Simulation summary

Within r2SCAN+rVV10//rev-vdW-DF2, the reaction AlFI3* → AlFI2* + I* on Al/Ir-terminated IrAl(110) (remark: the same calculation in rev-vdW-DF2 missed its lab check; a bond is so stretched that an adsorbate may be little more than its pieces; the saddle has no imaginary mode on a rigid slab; the barrier may be too low, as DFT didn't follow the whole path) is found to have an activation barrier relative to the adsorbed reactant of 0.06 eV.

Within RPBE, TiN [Fm-3m, No. 225] ((110) biaxial tension, equal in-plane strains, zero out-of-plane normal stress) (remark: not checked against measurements; in r2SCAN an instability sets in before the peak) is found to have an ideal biaxial tensile strength σ_id (first peak in true stress) of 53.2 GPa and a biaxial engineering strain ε_peak corresponding to the peak stress of 22 %.

The band of the torsion of OH bonded to Hf (mixed with the bend of OH bonded to Hf; the higher in wavenumber of 2 such; one mode per cell) at the reacting site after the step O-H* + HfI4 → O-HfI3* + HI on OH-covered monoclinic HfO2(-111) (2.3 terminal OH nm⁻², 2.3 bridging OH nm⁻²) (1.3 nm² per periodic cell) was studied in r2SCAN+rVV10 (remark: not checked against measurements; the product may have lower forms), where its per-cell infrared absorption intensity for light polarized normal to the surface equals 9.3 km/mol.

the Si–Si pair (neutral atoms, isolated) (zero of energy at infinitely separated atoms, lowest electronic state obtained) was studied in scalar-relativistic Hartree-Fock (remark: not checked against measurements), where its interatomic potential energy U(r) at r = 0.9 Å equals 78.87 eV, its interatomic potential energy U(r) at r = 1 Å equals 54.04 eV, its interatomic potential energy U(r) at r = 1.1 Å equals 37.58 eV, its interatomic potential energy U(r) at r = 1.2 Å equals 26.02 eV, its interatomic potential energy U(r) at r = 1.3 Å equals 17.60 eV and its interatomic potential energy U(r) at r = 1.4 Å equals 11.47 eV.

A free-standing 1.9 nm thick (100) film of RuSi [Pm-3m] (13 atomic layers, both faces Si-terminated, 300 K, current along [010]) was studied in PBEsol + non-self-consistent spin-orbit coupling on rescaled r2SCAN geometries (remark: not checked against measurements), where its ballistic conductance normalised to width equals 16.0 G₀/nm, its Sharvin conductance per unit cross section G_Sh/A equals 0.655 ×10¹⁵ S/m², its Sharvin conductance per unit area relative to the bulk value equals 1.49 and its fraction of bulk conductivity at the same constant scattering time equals 0.788.

Within r2SCAN+rVV10, a regular Si-N bond near the interface of nitrided SiO2 on 4H-SiC(11-20) (0.8 Å into the 4H-SiC from interface 1, total charge 0, reaction: among the atoms of Si-N + HF, a step that breaks F-H and forms Si-F and N-H) (remark: one path at one site in one model; a more direct path may be much lower; not checked against measurements) is found to have a ΔE_TS vs. neutral site + HF(g) of 1.30 eV.

Within rev-vdW-DF2//r2SCAN+rVV10, SiHMe3 adsorbed on bare MgO(100) (associative (non-dissociative) adsorption at 0.71 nm⁻²) (remark: not checked against measurements) is found to have an E_ad (negative values indicate attraction to the surface) of -0.36 eV.

Within transition-state theory on HSE06-D3(BJ)//r2SCAN+rVV10, the ligand transfer F* + Hhfac → hfac* + HF, which hands hfac to a top Si atom (originally bonded to 3 O and 1 F) on F-covered α-cristobalite SiO2(101), 4.9 F per nm² (1.63 nm² slab cell) (remark: r2SCAN+rVV10 missed its lab check on barriers; the products lie above the transition state) is found to have a log10 r (r in s⁻¹ per free site) from the gas phase at 1 Torr, 150 °C of -12.3, a log10 r (r in s⁻¹ per free site) from the gas phase at 1 Torr, 250 °C of -10.1, a log10 r (r in s⁻¹ per free site) from the gas phase at 1 Torr, 350 °C of -8.7, a log10 of the surface reaction rate constant in s⁻¹ at 150 °C, from the adsorbed state of -4.0, a log10 of the surface reaction rate constant in s⁻¹ at 250 °C, from the adsorbed state of -1.0 and a log10 of the surface reaction rate constant in s⁻¹ at 350 °C, from the adsorbed state of 1.0.

A Ga atom (bonded to 5 O; to 4 O without the defect; 2.37 Å from the defect) at interstitial H (charge +1; as a hydroxyl; nearest metals Ga at 2.4 Å, In at 2.4 Å, Ga at 2.6 Å, Ga at 2.6 Å and In at 2.8 Å) in a-In-Ga-O (cation ratio In:Ga = 2:1) was studied in r²SCAN (remark: such values missed their lab check; a learned potential made the glass; includes a lasting rearrangement of the glass), where its quadrupole interaction constant C_Q of the ⁷¹Ga nucleus equals -27.1 MHz and its EFG asymmetry parameter η equals 0.30.

Within r²SCAN, Pt at an interstitial site in C [Fd-3m, No. 227] (remark: this charge state isn't settled) is found to have a minimum Pt–C interatomic distance in charge state -2 of 1.84 Å.

Within r2SCAN on r2SCAN+rVV10 geometries, one H2 molecule in amorphous SiOₓ with x = 1.75 (modelled as Si40O70) (at one cell's lowest site, centred 3.14 Å from the nearest atom of the undisturbed glass, closest contact H to O 2.94 Å) (remark: not checked against measurements; the glass is a bond-switching model) is found to have an incorporation energy E_inc (free-gas reference, negative means bound) of -0.05 eV.

Within B2GP-PLYP-D3(BJ)//ωB97X-D3(BJ), SnHI2 → SnHI + I (gas phase) (remark: not checked against measurements) is found to have a BDE(0 K) of 1.38 eV.